Computed values

HCOOH on the bare (0001) facet of hexagonal La2O3, coverage 0.83 per nm², intact; HSE06-D3//r2SCAN+rVV10 (remark: at best metastable, as a reacted form is lower in r2SCAN+rVV10; a bond of the surface opens); binding energy to the surface (negative if bound) -1.13 eV
amorphous mixed oxide of indium, gallium and zinc in the atomic proportions 2:3:1, O atom (bonded to 1 In and 2 Ga at 1.82 to 2.11 Å), defect-free, quenched sample 4; r2SCAN with semicore states (remark: such values missed their lab check; a learned potential made the glass); ¹⁷O NMR quadrupolar coupling parameter C_Q 4.59 MHz
initially bare Au(111), after adsorbing 3.4 F per nm², removal of one surface atom as Au(g), 0.87 nm² cell; r2SCAN+rVV10 (remark: not checked against measurements; an upper bound); energy cost of removal at the easiest site found, with any ligands abstracted from the surface 4.20 eV
amorphous In-Ga-Zn oxide (In:Ga:Zn = 1:4:1), Ga atom (neighbours O at 1.78, 1.84 and 1.95 Å; nearest metal Zn at 2.56 Å; 1.5 Å from the defect) with the most spin in its sphere at an O vacancy with one H 3.7 Å away (charge 0; as H on metal; the missing O was bonded to 3 Ga; the metals nearest to the vacant site are Ga at 1.5 Å, Zn at 2.1 Å, Ga at 2.6 Å, Ga at 3.1 Å and In at 4.0 Å); HSE06 on r2SCAN geometries (remark: not checked against measurements; a learned potential made the glass; this method's Ga and In couplings were 30 to 70% too small in two measured radicals; the isotropic part lacks core polarization; this form is never the stable one in HSE06); A_iso(⁶⁹Ga) 1280 MHz; ⁶⁹Ga principal hyperfine coupling (smallest in magnitude) 1203 MHz; ⁶⁹Ga hyperfine coupling A_yy (intermediate-magnitude principal value) 1210 MHz; largest-magnitude principal value of the ⁶⁹Ga hyperfine tensor 1428 MHz
α-cristobalite SiO2(101) terminated by 4.9 non-geminal single silanol groups per nm², reaction O-Cu(hfac)* + H2 → O-CuH* + Hhfac (co-reactant's ligand exchange; following O-H* + Cu(hfac)2 → O-Cu(hfac)* + Hhfac; the grafted Cu is bonded to one O of the surface), 1.63 nm² cell; r2SCAN+rVV10; R(H-O) in the transition-state geometry, new bond 1.29 Å; R(Cu-H) in the transition-state geometry, new bond 1.60 Å; d(H–H) at the TS (bond cleaved) 0.95 Å; R(Cu-O) in the transition-state geometry, shorter of the two bonds broken 1.92 Å; transition-state interatomic distance of the Cu–O bond broken in the reaction, larger of two values 2.99 Å; lower bound on the TS imaginary frequency 454 cm-1
amorphous Ga-Zn oxide (Ga:Zn = 2:1), O atom (bonded to 3 Ga and 1 Zn; 3.81 Å from the defect) at an O vacancy holding two H (charge +2; as one H on metal and a hydroxyl; the missing O was bonded to 2 Ga and 2 Zn; nearest metals Ga at 1.7 Å, Ga at 2.3 Å, Zn at 2.4 Å, Zn at 2.5 Å and Ga at 3.5 Å); r2SCAN (remark: such values missed their lab check; a learned potential made the glass); ¹⁷O NMR quadrupolar coupling parameter C_Q 3.88 MHz; asymmetry parameter η of the electric field gradient tensor 0.37
a Ge dangling bond (backed by two Ge and one O) near the interface of HfO2 on Ge(001), 0.4 Å into the Ge from interface 2, the lower (001) face of Ge against HfO2, total charge 0, reaction: Ge• + HF → Ge-F + H; HSE06 (remark: one path at one site in one model; may include a change elsewhere in the stack; not checked against measurements); ΔE_rxn (separated reactants → separated products) 1.61 eV
4H-SiC (P63mc), Al on Si's site next to F on C's site, 4H polytype, charge +1, spin 1/2, on the hexagonal site of Si and the quasi-cubic site of C, about Cs symmetry, nucleus: Si with 4 C at 1.87 to 1.91 Å, 2.89 Å from the atom with the most spin, mean of 2 alike; HSE06 (remark: this charge is never the stable one); Voronoi spin population of the atom 0.015 electrons; site-projected net spin of s character (PAW sphere) 0.003 electrons; N_p↑ − N_p↓ in the atom's PAW sphere 0.002 electrons; d-orbital spin population in the atom's PAW sphere 0.003 electrons
polar Pca2₁ ZrO2 containing Ca on 6.25% of cation sites together with compensating O-site vacancies on 3.12% of O sites, (001) film at +2% biaxial strain, one quasi-random Zr30Ca2O62 cell, uniform polarization reversal with oxygen crossing the cation planes, through Pbcm; HSE06 on r2SCAN+rVV10 geometries (remark: the polar phase is strongly distorted); calculated energy gap (at the transition state) 4.56 eV
Pd substituting for one Zr atom at a depth of 4.3 Å in Si-terminated ZrSi2(021), axes c < a < b; rev-vdW-DF2; signed vertical distance of Pd above the clean slab's top atoms -4.81 Å; distance of Pd from the ideal lattice position 0.68 Å; distance between Pd and the closest Si atom 2.42 Å; AIM atomic charge q_Pd -0.67 e; largest shift in a host atom's position 0.18 Å
H_i in a-In-Zn-O (In:Zn = 1:2), 156-atom sample no. 4, Fermi level at the conduction band minimum, against ½H2; HSE06 (relaxed in HSE06) (remark: a learned potential made the glass; the activation energy is too high, to judge by measurements); E_form,min + E_mig (long-range), charge +1 0.00 eV
fluorinated (001) surface of monoclinic HfO2 with a bridging F coverage of 7.6 nm⁻², Mo atom (bonded to 6 F, and to O of the surface) of intact adsorbed MoF6, coverage 0.95 per nm²; r2SCAN on r2SCAN+rVV10 geometries (remark: one of several forms of this termination; the surface is metastable, as it has a lower form; partly dissociated, with a bond stretched by over 18%; at best metastable, as a reacted form is lower); ground-state Bader charge of Mo 3.11 e